First-principles data

According to r²SCAN+D3(BJ), C8H6BrN3O2 (space group P-1) (pressurized to 1 GPa) has a (V − V0)/V0 of -6.115 %.
At the rev-vdW-DF2 level, HfTaSnS6 (space group P3m1) shows a density of states within about 0.2 eV of the Fermi energy of 0.270 states/eV per atom.
At the HISS level, MnFe8Pd2Ni (space group Pmm2) shows a density of states within about 0.4 eV of the Fermi energy of 0.270 states/eV per atom, a spin polarization around the Fermi energy of -38.98 % and a maximum atom-resolved spin moment of 3.803 Bohr magnetons.
According to HSE, Ca3SnF2 (space group Cmcm) (pressurized to 2 GPa) has a cell volume per atom of 22.2 Å^3/atom.
According to PBEsol0, Al3GaNPAs2 (space group Cm) has a calculated Eg (direct) of 1.906 eV and a median optical excitation energy of 6.090 eV.
At the mTASK level, ordered Hg0.2Mg0.8O (space group I4/mmm) shows a density of states within about 0.2 eV of the Fermi energy of 0.035 states/eV per atom.
At the GGA-PBEsol level, Cs2AuBi (space group Cmcm) ((100) biaxial strain, ε = -3%) shows a hole eff. mass (directional harmonic avg.) of 1.185 m_e, an elastic strain energy of 7.762 meV atom⁻¹ and a mean biaxial stress (tension positive) of -0.985 GPa.
According to r²SCAN, ZrRuMnAl (space group F-43m) (uniaxial strain ∥ [001]: +1.6%, transverse dimensions constant) has a magnetization M of 0.90 Bohr magnetons per atom.
At the HSE level, ordered SnS0.5Se1.5 (space group Pmn21) shows a calculated Eg (direct) of 1.357 eV.
At the M06-HF level, PF3 (space group Ama2) (pressurized to 2 GPa) shows a calculated band-gap energy of 13.50 eV.
At the r²SCAN level, MgTa2S4 (space group Imm2) (pressurized to 12 GPa) shows a cell volume per atom of 16.6 Å^3/atom.
According to HSE, rhombohedral BiFeO3 (space group R3c) has a conduction-band effective mass of 2.06 m_e.
At the PET-OMat-S (machine-learned potential) level, B7N5P2 (space group R3m) shows an enthalpy of formation of -0.61 eV/atom.
According to optB86b-vdW, Y2AlSi (space group Amm2) has a density of states within about 0.2 eV of the Fermi energy of 0.691 states/eV per atom and an average Fermi velocity of 3.045 10⁵ m/s.
At the HSE level, Ag2Bi2ZrO4Se2 (space group I4/mmm) ((001) biaxial strain, ε = -1.5%) (remark: doubtful) shows an imaginary part of the refractive index at 589 nm of 0.510.
At the WC level, rhombohedral CoLa2MnO6 shows a calculated band-gap energy of 0.00 eV.
According to r²SCAN+D3(BJ)-ATM, C7H4BrNSe (space group P21) has a calculated band-gap energy of 2.44 eV.
According to HSE06+D3, Zr2Se3Te (space group C2/m) (+1.5% uniaxial strain along [010]) has an a-axis length of 14.59 Å, a b-axis length of 3.893 Å, a lattice parameter c of 13.18 Å, a density ρ of 5.455 g/cm^3, an avg. NN distance rNN of 2.703 Å and a shortest Te–neighbor distance in the first coordination shell of 2.892 Å.
At the rev-vdW-DF2 level, SnSeS (space group P-4m2) shows an elastic stiffness c44 of 11.77 GPa and a νH of 0.302.
According to r²SCAN, RuMo4Ni (space group P3m1) has a cell volume per atom of 14.7 Å^3/atom.
According to r²SCAN, InGa6As3Sb4 (space group R3m) has a calculated band-gap energy of 0.00 eV.
At the HSE level, CsRb2CdF5 (space group Immm) (-2.25% biaxial strain in the (100) plane) shows an a-axis length of 4.499 Å, a b-axis length of 6.469 Å, a lattice parameter c of 12.89 Å, a density ρ of 4.525 g/cm^3, an avg. NN distance rNN of 2.443 Å and a shortest Rb–neighbor distance in the first coordination shell of 2.685 Å.
According to DSH, Al4ZrGeO10 (space group Amm2) has a calculated band-gap energy of 7.42 eV.
At the r²SCAN level, CsEuTe2 (space group P63/mmc) shows a magnetization M of 1.50 Bohr magnetons per atom.